gaseous VO(NH2), name: amidooxovanadium
functional: binary-encounter-Bethe (BEB) theory on Hartree-Fock orbitals with an ωB97M-V threshold
remark: not checked against measurements; its ionization threshold is unsure; Hartree-Fock's electronic state may differ from DFT's
total EI cross section (70 eV): 7.68 Å²
total EI cross section (100 eV): 7.71 Å²
total EI cross section (200 eV): 6.50 Å²
total EI cross section (500 eV): 4.03 Å²
total EI cross section (1000 eV): 2.51 Å²

one Au atom on free-standing pristine monolayer 1T-TiS2
functional: HSE06+rVV10 on r²SCAN+rVV10 geometries
remark: the same calculation in r2SCAN+rVV10 missed its lab check
binding energy at the global-minimum site with respect to the free atom, positive if bound: 1.49 eV
energy of the transition state for crossing the sheet, with the free atom as zero: 0.29 eV

the Σ17 (530)[001] symmetric tilt grain boundary in fcc Ir
functional: r²SCAN + Landauer transport
remark: this method missed its lab check; may not be converged
areal resistance: 0.522 fΩ m²
1 − T̄ (T̄ = mean electron transmission probability): 51.7 %
Landauer G/A: 0.9897 ×10¹⁵ S/m²

an O vacancy near the interface of amorphous SiO2 on amorphous InGaZnO4, 3.3 Å into the amorphous InGaZnO4 from interface 1, at a site bonded to 1 Ga + 1 In + 2 Zn
functional: hybrid DFT (HSE06)
remark: one site in one model; shallow levels aren't counted; includes a wider rearrangement of the stack; a lower structure may be missing
stable charge state q for any E_F in the a-InGaZnO4 gap: 2 e

dissociation of HN(CH3)2* into N(CH3)2* and H* on the Si-terminated TiSi(210) surface (lattice parameters b < c < a)
functional: harmonic transition-state theory on r²SCAN+rVV10//rev-vdW-DF2
remark: the same calculation in rev-vdW-DF2 missed its lab check on barriers
log10(k_f/s⁻¹) at 200 °C: 3.0
log10(k_f/s⁻¹) at 300 °C: 4.9
log10(k_f/s⁻¹) at 400 °C: 6.2
common logarithm of the rate constant of the back reaction in s⁻¹ per site, at 300 °C and unit coverages: 7.4
log10 of the reactive uptake coefficient per gas-surface collision at T = 300 °C: -0.2

the aqueous conversion of [Zn(C2H4NO2)(OH)(H2O)3] (octahedral, singlet, ligand bound by 1 amine N and 1 carboxyl O) to [Zn(C2H4NO2)(OH)(H2O)] (tetrahedral, singlet, ligand bound by 1 amine N and 1 carboxyl O), balanced by liquid water; ligand, in any protonation state: glycinate
functional: LC-ωPBE-D3(BJ)/SMD//B3LYP-D4 with no outer waters
remark: not checked against measurements
standard Gibbs free energy change at 25 °C: -27.3 kJ mol⁻¹

neutral Sc atom interacting with a neutral Ti atom in vacuum, lowest electronic state found, relative to the separate atoms
functional: scalar-relativistic ωB97M-V
remark: not checked against measurements
pair potential V(r) at r = 1.1 Å: 46.36 eV
pair potential V(r) at r = 1.2 Å: 29.45 eV
pair potential V(r) at r = 1.3 Å: 18.26 eV
pair potential V(r) at r = 1.4 Å: 10.97 eV
pair potential V(r) at r = 1.5 Å: 6.320 eV
pair potential V(r) at r = 1.6 Å: 3.489 eV

anatase TiO2 with 1 Zr for Ti in 8 formula units, stress-free
functional: DFT (LDA)
remark: the same calculation in r2SCAN+rVV10 missed its lab check; these methods wrongly put other TiO2 phases below rutile
total energy with respect to the rutile phase: -39.4 meV per formula unit